formula & symmetry & case & theory & volume per atom [A^3/atom] \\
\hline
PtTiN2 & R-3m & at 15 GPa & PBE & 10.1 \\